Crystal; System; Functional; Remark; Lowest-formation-energy charge state across the whole amorphous HfO₂ band gap [e]
V_O–F complex near the a-HfO₂/a-Al₂O₃ interface; 5.5 Å deep in a-HfO₂, measured from interface 1; HISS; "one site in one model; shallow levels aren't counted; includes a wider rearrangement of the stack"; 1
complex of one oxygen vacancy and 2 fluorine atoms near the a-HfO₂/a-SiO₂ interface; 0.8 Å deep in a-SiO₂, measured from interface 1; HISS; "one site in one model; shallow levels aren't counted"; 0.00